DFT results

* clean (0001) surface of cobalt, C atom (bonded to 3 H and N; one of 6 alike) of intact adsorbed SiH(NMe2)3, 1.19 nm⁻² coverage: PBEsol ΔSCF on r²SCAN+rVV10 geometries (remark: not checked against measurements; at best metastable, as a reacted form is lower; the hole is probably overscreened in this small cell) work-function-corrected C 1s BE shift (adsorbate-free surface Φ added) relative to C coordinated to 3 H and one N in tris(dimethylamino)silane (TDMAS) vapor -0.15 eV
* amorphous SiBCN with 8% H (modelled as Si28B24N54C8H10), reaction Si-N + HBr → Si-Br + H-N of one molecule with one Si-N bond, lowest found in a search over such bonds: r²SCAN on r²SCAN+rVV10 geometries (remark: the same calculation in r2SCAN+rVV10 missed its lab check on reaction energies; the glass is a bond-switching model; this glass's gap and easiest reactions may be those of defects) E(product) − E(empty glass) − E(free molecule) -0.93 eV
* vapor-phase ligand metathesis of BH2Br with SiH4 giving BH3 and SiH3Br: PBE0-D3(BJ)//ωB97X-D3(BJ) (remark: not checked against measurements) ΔH‡(298 K) relative to separated reactants on the singlet surface 30.0 kJ mol⁻¹
* a-Ga-Zn-O (cation ratio Ga:Zn = 1:1), O atom (bonded to 1 Ga and 3 Zn; 3.40 Å from the defect) at an O vacancy (charge 0; the missing O was bonded to 4 Zn; nearest metals Zn at 1.8 Å, Zn at 1.8 Å, Zn at 1.9 Å, Zn at 3.0 Å and Ga at 3.3 Å): HSE06 on r²SCAN geometries (remark: such values missed their lab check; a learned potential made the glass; the sign means little, as η is near 1) oxygen-17 quadrupolar coupling C_Q -2.43 MHz
* (111) face of bare rhodium, ordered monolayer of the phosphonic acid C12H27O3P (R-PO(OH)2 → RPO3* + H2, R = dodecyl), areal density 4.02 nm⁻², 1-molecule supercell: BEEF-vdW on rev-vdW-DF2 geometries (remark: this kind of calculation missed its lab check; such changes were mostly too negative) work function shift ΔΦ on coating -0.85 eV
* ferroelectric LiTaO3 (R3c), interstitial Ag, in the growth that favours it most, with chemical potentials relative to the elements of 0 eV for Ag: r²SCAN with HSE06 band edges (remark: a lower state may be missing; an unsure finite-size correction; the guest may have taken a host atom's site; not checked against measurements) formation energy at the VBM for charge state +5 -6.14 eV, formation energy at the VBM for charge state +4 -5.22 eV
* the transition state of the gas-phase oxidative addition Pt(CH3)2(CO)2 + HBr → PtH(CH3)2Br(CO)2, singlet path: ωB97X-D3(BJ) breaking Br–H bond length 1.73 Å, MBO of the breaking Br–H bond 0.51, r_Pt–Br (forming bond) 2.74 Å, forming-bond Pt-Br Mayer BO 0.32, r_Pt–H (forming bond) 1.68 Å, forming-bond Pt-H Mayer BO 0.42
* O-deficient monoclinic ZrO2 (P21/c) with 1.56% of O sites vacant and uncompensated, epitaxially constrained to the polar phase's +2% biaxially strained (001) plane, in its own most stable orientation, Zr32O63 cell: HSE06 on r²SCAN+rVV10 geometries (remark: not checked against measurements) energy above the polar Pca2_1 film -94.8 meV per formula unit